DFT results

## (0001) face of beta-Si3N4 bearing 6.0 NH2 and 6.0 NH species per square nanometre, N atom (in C6H23HfN6Ti; bonded to 2 C and Ti; one of 3 alike) of the adsorbed product of the step Hf-N-H* + Ti(NMe2)4 → Hf-N-Ti(NMe2)3* + HNMe2 (earlier: HfCl4 binds at N-H and loses Cl as HCl, then NH3 replaces the grafted group's Cl with NH2, releasing HCl (three times)), adsorbed at a surface density of 0.67 × 10¹⁴ per cm²
r2SCAN ΔSCF on r2SCAN+rVV10 geometries results
remark: its lab check passed, but had no case like this; the product may have lower forms
core-level N 1s binding energy (from the vacuum level of the adsorbate-free surface, calibrated to one measured line): 400.98 eV
core-level N 1s binding-energy shift (relative to the substrate's own line): 0.56 eV
initial-state part of the N 1s shift (relative to the substrate's own line): 0.36 eV
final-state (screening) part of the N 1s shift (relative to the substrate's own line): 0.20 eV